{"compound": "cubic K2HfRuO6", "space_group": "Fm-3m", "method": "DFT (r2SCAN)", "N(E) within ~0.2 eV of E_F [states/eV per atom]": 0.336, "spin polarization P close to the Fermi level [%]": 90.07, "Voigt–Reuss–Hill shear modulus [GPa]": 110.5, "E_VRH [GPa]": 275.0, "elastic stiffness constant C11 [GPa]": 386.1, "elastic stiffness constant C12 [GPa]": 76.14}
{"compound": "hexagonal Mn3Ge", "space_group": "P6_3/mmc", "system": "at a pressure of 8 GPa", "method": "DFT (PBEsol)", "N(E) within ~0.2 eV of E_F [states/eV per atom]": 1.299, "spin polarization P close to the Fermi level [%]": 55.15, "highest spin moment of any atom [μB]": 1.370, "experimental value": "Mn3Ge (D0_19, P63/mmc) at ambient pressure: ordered moment 2.4 μB (for Mn, 77 K, composition Mn3.4Ge)"}
{"compound": "MoNi3", "space_group": "Pmmn", "system": "+2.4% biaxial strain in the (010) plane", "method": "DFT (PBEsol)", "N(E) within ~0.2 eV of E_F [states/eV per atom]": 0.707, "strain energy [meV atom⁻¹]": 18.28, "average in-plane stress (tensile positive) [GPa]": 10.71}
{"compound": "cubic SnSe", "space_group": "Pm-3m", "system": "lattice parameters set to PbSe values", "method": "SCAN+rVV10", "N(E) within ~0.2 eV of E_F [states/eV per atom]": 0.457, "mean magnitude of the group velocity on the Fermi surface [10⁵ m/s]": 6.003}
{"compound": "TaCu2", "space_group": "I4/mmm", "method": "DFT (PBEsol)", "N(E) within ~0.2 eV of E_F [states/eV per atom]": 0.782, "mean magnitude of the group velocity on the Fermi surface [10⁵ m/s]": 5.480, "Voigt–Reuss–Hill shear modulus [GPa]": 56.29, "E_VRH [GPa]": 153.2, "elastic stiffness constant C11 [GPa]": 232.7, "elastic stiffness constant C12 [GPa]": 160.6}
{"compound": "B20 NiSi", "space_group": "P2_13", "system": "strained +4.5% in shear between [001] and [110]", "method": "hybrid DFT (HSE06)", "N(E) within ~0.2 eV of E_F [states/eV per atom]": 0.217}
{"compound": "tetragonal Ba2PtO2F2", "space_group": "I4/mmm", "method": "rVV10", "N(E) within ~0.2 eV of E_F [states/eV per atom]": 0.431}
{"compound": "orthorhombic Au3Cu3Ga2", "space_group": "Pmmm", "method": "DFT (PBEsol)", "N(E) within ~0.2 eV of E_F [states/eV per atom]": 0.289, "Voigt–Reuss–Hill shear modulus [GPa]": 23.95, "E_VRH [GPa]": 68.26, "Voigt-Reuss-Hill Poisson ratio ν_VRH": 0.425, "speed of sound (longitudinal, polycrystalline) [km/s]": 3.722, "transverse sound velocity v_t of the polycrystalline aggregate [km/s]": 1.345}